DFT results

rhombohedral FeY8Sb3Te3Se (space group R-3m, no. 166) was studied in SevenNet-l3i5 (machine-learned potential), where its formation energy equals -1.12 eV per atom.

Hf2Ti3MoSi4 (space group Pm) was studied in LDA (remark: doubtful: it includes the strain energy of another functional's geometry), where its formation energy equals -0.78 eV per atom.

Within HSE06, orthorhombic Zn2MgS3 (space group Imm2, no. 44) is found to have a formation energy of -1.14 eV per atom.

Within PBEsol, tetragonal Al3Ga2N4P (space group I-4m2, no. 119) is found to have a formation energy of -0.91 eV per atom.

Within SCAN+rVV10, Cr3Si-type PtV3 (remark: doubtful: it includes the strain energy of another functional's geometry) is found to have a formation energy of -0.66 eV per atom.

Within r2SCAN+D3(BJ), a 2D sheet of trigonal Ga2Mg2S2Se3 (space group P-3m1, no. 164) (1-layer) is found to have a formation energy of -1.15 eV per atom.

L12 Ir3Ta was studied in MACE-MPA-0 (machine-learned potential), where its formation energy equals -0.68 eV per atom.

Within OFR2, orthorhombic HfCu2BaSe4 (space group I222, no. 23) (remark: doubtful: it includes the strain energy of another functional's geometry) is found to have a formation energy of -1.05 eV per atom.

rhombohedral ZnCaAsCl (space group R-3m, no. 166) was studied in r2SCAN+D3(BJ), where its formation energy equals -1.54 eV per atom.

A 2D sheet of monoclinic BiSb3Te6 (space group Pm, no. 6) (1-layer) was studied in PET-OMat-S+D3(BJ) (machine-learned potential), where its formation energy equals -0.07 eV per atom.

Within PBEsol, Cu10AlZn3Ga2 (space group Amm2) is found to have a formation energy of -0.12 eV per atom.

Within PBEsol, Hf2ZrTi3N6 (space group Cm) is found to have a formation energy of -1.87 eV per atom.

Within MACE-MPA-0 (machine-learned potential), trigonal IrLaSbO6 (space group P312, no. 149) is found to have a formation energy of -1.99 eV per atom.

Within r2SCAN+rVV10, a 2D sheet of monoclinic Ta2Hf3Se10 (space group C2/m, no. 12) (1-layer) (remark: doubtful: it includes the strain energy of another functional's geometry) is found to have a formation energy of -1.19 eV per atom.

Within r2SCAN+SOC, tetragonal Zn4Cu4Hf (space group I4/mmm, no. 139) (remark: doubtful: it includes the strain energy of another functional's geometry) is found to have a formation energy of -0.07 eV per atom.

Within HSE06, trigonal CuLaMgP2 (space group P3m1, no. 156) is found to have a formation energy of -1.06 eV per atom.

monoclinic Sr4PBr5 (space group C2/m, no. 12) was studied in optB88-vdW (remark: doubtful: it includes the strain energy of another functional's geometry), where its formation energy equals -2.42 eV per atom.

Within HSE06, tetragonal ordered K0.75Rb0.25Cl2F (space group I4/mmm, no. 139) is found to have a formation energy of -1.40 eV per atom.

orthorhombic Ru6TaTi5 (space group Immm, no. 71) was studied in PET-OMat-S (machine-learned potential), where its formation energy equals -0.69 eV per atom.

Within MS-PBEl, fluorite protactinium(IV) oxide (remark: doubtful: it includes the strain energy of another functional's geometry) is found to have a formation energy of -3.41 eV per atom.

Within PET-OMat-S (machine-learned potential), trigonal Cu2Ni (space group P-3m1, no. 164) is found to have a formation energy of 0.00 eV per atom.

A 2D sheet of monoclinic Pt2HfS2Se4 (space group C2/m, no. 12) (1-layer) was studied in rVV10, where its formation energy equals -0.62 eV per atom.

Within PBEsol, tetragonal SnCo2U2 (space group P4/mbm, no. 127) is found to have a formation energy of -0.16 eV per atom.

SrGa2Al (space group Pnma) was studied in WC (remark: doubtful: it includes the strain energy of another functional's geometry), where its formation energy equals -0.48 eV per atom.